At the r2SCAN+rVV10 level, the polar Pca2₁ phase of Hf0.25Zr0.75O2 with 12.5 cat.% Al and compensating vacancies on 3.12% of O sites (mechanically free, single Zr21Hf7Al4O62 SQS, monodomain, long axis as 1, polarization as 3, sign of P taken from the fluorite reference) (remark: a more distorted form of the stress-free polar phase is lower; functionals disagree widely) shows a clamped-ion term e33^(0) of 0.47 C m⁻² and an e33^int of -3.95 C m⁻².

At the r2SCAN+rVV10 level, AlN (wurtzite), Ga content 4.17% and Gd content 4.17% of cation sites (single-domain, fully relaxed Al44Ga2Gd2N48 supercell, one special quasi-random structure) shows a clamped-ion term e33^(0) of -0.48 C m⁻², an e33^int of 1.98 C m⁻² and an elastic stiffness coefficient C33, clamped-ion contribution of 455 GPa.